Calculated properties

Task: estimate the rev-vdW-DF2 result for HfSnS₄ (Imma, orthorhombic).
Answer: average electron effective mass 0.25 m0

Q: What does PBE+D3(BJ) give for a 2D slab of WMoSe₄ (Pmma, orthorhombic) (2 layers)?
A: The average electron effective mass is 0.69 m0.

Q: What does DFT-r2SCAN give for LuAlO3 (R3c)?
A: The average electron effective mass is 0.42 m0.

Task: estimate the PBE+U result for BaSrZr₂O₆ (R3m, rhombohedral).
Answer: average electron effective mass 0.56 m0

Task: estimate the MS2 result for Hf₃Se₅S (P31m, trigonal).
Answer: average electron effective mass 0.45 m0

Task: estimate the DFT-r2SCAN result for Sr₂HfZrO₆ (I4/m, tetragonal).
Answer: average electron effective mass 0.68 m0

Q: What does DFT-r2SCAN give for MgCd₃S₄ (Pm3̄m, cubic)?
A: The average electron effective mass is 0.23 m0.

Q: What does DFT-PBE give for Al5In3P6As2 (C2)?
A: The average electron effective mass is 0.39 m0.